Computed values

According to r2SCAN+rVV10, AgAcFr₂Cl₆ (Fm3̄m) has a mean Bader charge on francium atoms of 0.89 e, a mean Bader charge on silver atoms of 0.64 e, a mean Bader charge on actinium atoms of 2.21 e and a mean Bader charge on chlorine atoms of -0.77 e.
According to r2SCAN+U, PuBiNa₂O₆ (R3) has a mean Bader charge on sodium atoms of 0.89 e, a mean Bader charge on bismuth atoms of 2.08 e, a mean Bader charge on plutonium atoms of 2.74 e and a mean Bader charge on oxygen atoms of -1.10 e.
According to DFT (r2SCAN), PtCo (Pmma) has a mean Bader charge on cobalt atoms of 0.58 e and a mean Bader charge on platinum atoms of -0.58 e.
At the DFT (r2SCAN) level, Co₂TmB₂C (I4/mmm) shows a mean Bader charge on thulium atoms of 1.83 e, a mean Bader charge on cobalt atoms of -0.04 e, a mean Bader charge on boron atoms of 0.37 e and a mean Bader charge on carbon atoms of -2.50 e.
At the r2SCAN+rVV10 level, C₇H₆ClNO₄S (P1̄) shows a mean Bader charge on carbon atoms of 0.01 e, a mean Bader charge on hydrogen atoms of 0.13 e, a mean Bader charge on oxygen atoms of -0.93 e, a mean Bader charge on nitrogen atoms of 0.39 e, a mean Bader charge on sulfur atoms of 2.64 e and a mean Bader charge on chlorine atoms of -0.15 e.
According to DFT (r2SCAN), Ir₂USi₂ (I4/mmm) has a mean Bader charge on uranium atoms of 1.65 e, a mean Bader charge on iridium atoms of -1.47 e and a mean Bader charge on silicon atoms of 0.65 e.
At the DFT (r2SCAN) level, Ru₂LaB₂ (Fddd) shows a mean Bader charge on lanthanum atoms of 1.58 e, a mean Bader charge on ruthenium atoms of -0.44 e and a mean Bader charge on boron atoms of -0.35 e.
According to DFT (r2SCAN), RbBS₃ (P2₁/c) has a mean Bader charge on rubidium atoms of 0.85 e, a mean Bader charge on boron atoms of 1.63 e and a mean Bader charge on sulfur atoms of -0.83 e.